DFT results

Task: estimate the r2SCAN ΔSCF on r2SCAN+rVV10 geometries result for a C atom (in C6H18N3Ti; bonded to 3 H and N; one of 6 alike) of the adsorbed product of the step Ti(NMe2)4 → Ti(NMe2)3* + NMe2* on Ru(0001)-(2×2) with 0.25 ML of O in hcp sites (surface concentration Γ = 0.99 nm⁻²) (remark: not checked against measurements; the product may have lower forms; the hole is probably overscreened in this small cell; a charge-transfer final state, so the main line may lie higher).
Answer: C 1s core-level shift (CLS) from C bonded to 3 H and one N in an isolated TDMAT molecule, referred to the vacuum level by adding the adsorbate-free slab's work function 0.35 eV and final-state (screening) part of the C 1s shift (relative to C bonded to 3 H and N in gaseous Ti(NMe2)4, after adding the adsorbate-free surface's work function) -1.25 eV

Task: estimate the HSE06 ΔSCF on r2SCAN+rVV10 geometries result for a C atom (in C8H13HfO; bonded to 3 H and O) of the adsorbed product of the step O-H* + Hf(MeCp)2Me(OMe) → O-Hf(MeCp)Me(OMe)* + MeCpH on hydroxyl-covered monoclinic HfO₂(-111) with OH densities of 2.3 nm⁻² (terminal) and 2.3 nm⁻² (bridging) (surface concentration Γ = 0.76 nm⁻²) (remark: not checked against measurements; the product may have lower forms).
Answer: core-level C 1s binding-energy shift (relative to C bonded to 3 H and O in gaseous Hf(MeCp)2Me(OMe)) -0.32 eV

Q: What does HSE06 ΔSCF on r2SCAN+rVV10 geometries give for a C atom (in C2H6N; bonded to 3 H and N; 1.7 Å above the adsorbate-free surface's top heavy atom) of reacted Sn(NMe2)4 (split into C6H18N3Sn (on Si) and C2H6N (on Si)) on clean Si(100)-p(2×2) with buckled dimers (surface concentration Γ = 0.85 nm⁻²) (remark: not checked against measurements; other products may be lower)?
A: The C 1s binding energy shift with respect to C bound to 3 H and one N in gas-phase TDMASn is -0.41 eV.

Q: What does HSE06 ΔSCF on r2SCAN+rVV10 geometries give for a C atom (in a molecule with no bond to the surface; bonded to 3 H and Hf; C-Hf 2.27 Å) of intact adsorbed HfCp2Me2 on amorphous SiO₂ surface with OH at an areal density of 4.1 nm⁻² (surface concentration Γ = 0.69 nm⁻²) (remark: not checked against measurements; one small patch, and a learned potential made the glass; the surface is metastable, as it has a lower form)?
A: The core-level C 1s binding-energy shift (relative to C bonded to 3 H and Hf in gaseous HfCp2Me2) is 0.16 eV.

Q: What does r2SCAN ΔSCF on r2SCAN+rVV10 geometries give for a C atom (bonded to 3 H and C; one of 2 alike) of intact adsorbed tricarbonyl(2,3-dimethylbutadiene)ruthenium on adsorbate-free Mo(110) (surface concentration Γ = 0.89 nm⁻²) (remark: not checked against measurements; at best metastable, as a reacted form is lower; a charge-transfer final state, so the main line may lie higher)?
A: The core-level C 1s binding-energy shift (relative to C bonded to 3 H and C in gaseous Ru(dmbd)(CO)3, after adding the adsorbate-free surface's work function) is -1.21 eV and the final-state (screening) part of the C 1s shift (relative to C bonded to 3 H and C in gaseous Ru(dmbd)(CO)3, after adding the adsorbate-free surface's work function) is -1.50 eV.

Task: estimate the PBEsol ΔSCF on r2SCAN+rVV10 geometries result for a C atom (in C3H9Si; bonded to 3 H and Si; one of 3 alike) of reacted SiMe3Cl (split into C3H9Si (on O) and Cl (on In)) on amorphous InGaZnO₄ surface with OH at an areal density of 6.9 nm⁻² (surface concentration Γ = 0.86 nm⁻²) (remark: not checked against measurements; one small patch, and a learned potential made the glass; the surface is metastable, as it has a lower form; other products may be lower).
Answer: C 1s binding energy shift relative to C bonded to 3 H and one Si in gas-phase SiMe3Cl -0.80 eV

Q: What does r2SCAN ΔSCF on r2SCAN+rVV10 geometries give for a C atom (bonded to 2 H and 2 C; one of 2 alike) of intact adsorbed trimethyl(pyrrolidino)silane on amorphous Al2O3 with 7.2 OH per nm² (coverage 0.90 per nm²) (remark: not checked against measurements; one small patch, and a learned potential made the glass; the surface is metastable, as it has a lower form; a bond of the surface opens)?
A: The core-level C 1s binding-energy shift (relative to C bonded to 2 H and 2 C in gaseous SiMe3(NC4H8)) is 0.21 eV, the initial-state part of the C 1s shift (relative to C bonded to 2 H and 2 C in gaseous SiMe3(NC4H8)) is 0.99 eV and the final-state (screening) part of the C 1s shift (relative to C bonded to 2 H and 2 C in gaseous SiMe3(NC4H8)) is -0.78 eV.

Q: What does HSE06 ΔSCF on r2SCAN+rVV10 geometries give for a C atom (in C2H5S, which has no bond to the surface; bonded to 3 H and C) of the adsorbed product of the step OH* + EtSH → SEt* + H2O on hydroxylated MgO(111) (13.1 bridging OH/nm²) (surface concentration Γ = 1.09 nm⁻²) (remark: not checked against measurements; the product may have lower forms)?
A: The E_b(C 1s) − E_b(1s of C bonded to 3 H and C in gaseous EtSH) is -2.69 eV.

Q: What does PBEsol ΔSCF on HSE06 geometries give for a C atom (bonded to 4 Si at 1.78 to 1.88 Å; 3.5 Å from the defect's centre; 1.6 Å into the 4H-SiC from the interface at the Si face (0001) of 4H-SiC) at interstitial H (charge +1; 1.6 Å into the amorphous SiO2 from the interface at the Si face (0001) of 4H-SiC) in a stack of nitrided SiO2 on the polar faces of 4H-SiC (remark: atoms' shifts narrowly missed their lab check; one small model of the interface)?
A: The change in the same atom's C 1s binding energy on introducing the defect is 1.39 eV, the C 1s initial-state shift referenced to the same atom without the defect is 1.50 eV and the final-state contribution to the C 1s core-level shift relative to the same atom without the defect is -0.11 eV.

Task: estimate the RPBE ΔSCF on r2SCAN+rVV10 geometries result for a C atom (bonded to H and 2 C, and to Ni of the surface) of intact adsorbed hexafluoroacetylacetone (enol) on bare NiAl(110) (coverage 1.08 per nm²) (remark: not checked against measurements).
Answer: core-level C 1s binding-energy shift (relative to C bonded to H and 2 C in gaseous Hhfac, after adding the adsorbate-free surface's work function) -2.40 eV

Task: estimate the PBEsol ΔSCF on r2SCAN+rVV10 geometries result for a C atom (bonded to 3 H and N; one of 8 alike) of intact adsorbed Hf(NMe2)4 on bare W(110) (coverage 0.88 per nm²) (remark: not checked against measurements; at best metastable, as a reacted form is lower; the hole is probably overscreened in this small cell; a charge-transfer final state, so the main line may lie higher).
Answer: chemical shift of the carbon 1s binding energy relative to C with 3 H and one N as neighbours in TDMAH vapour, with the surface's pre-adsorption work function added 0.34 eV

Task: estimate the RPBE ΔSCF on r2SCAN+rVV10 geometries result for a C atom (bonded to O and Co, and to Si and Ti of the surface) of intact adsorbed CoCp(CO)2 on bare C54-TiSi2(001) (coverage 0.64 per nm²) (remark: not checked against measurements; the thin slab distorts; the surface is metastable, as it has a lower form; at best metastable, as a reacted form is lower; a bond of the surface opens).
Answer: ΔBE(C 1s) vs. C bonded to O and Co in CpCo(CO)2(g), adsorbate-free work function added -3.78 eV

Task: estimate the r2SCAN ΔSCF on r2SCAN+rVV10 geometries result for a C atom (in C5H5Ru; bonded to H, 2 C and Ru; one of 5 alike) of the adsorbed product of the step RuCp2 → Ru(C5H5)* + C5H5* on Ir(111)-(2×2) with 0.25 ML of O in fcc sites (surface concentration Γ = 0.98 nm⁻²) (remark: not checked against measurements; the product may have lower forms).
Answer: work-function-corrected C 1s BE shift (adsorbate-free surface Φ added) relative to C bonded to H, 2 C and Ru in gas-phase Ru(C5H5)2 0.03 eV, initial-state part of the C 1s shift (relative to C bonded to H, 2 C and Ru in gaseous RuCp2, after adding the adsorbate-free surface's work function) 2.22 eV and final-state (screening) part of the C 1s shift (relative to C bonded to H, 2 C and Ru in gaseous RuCp2, after adding the adsorbate-free surface's work function) -2.19 eV

Q: What does RPBE ΔSCF on r2SCAN+rVV10 geometries give for a C atom (bonded to 3 H and B, and to Ru of the surface; one of 2 alike) of intact adsorbed BMe3 on bare RuAl (110) substrate (surface concentration Γ = 1.00 nm⁻²) (remark: not checked against measurements)?
A: The core-level C 1s binding-energy shift (relative to C bonded to 3 H and B in gaseous BMe3, after adding the adsorbate-free surface's work function) is -1.61 eV.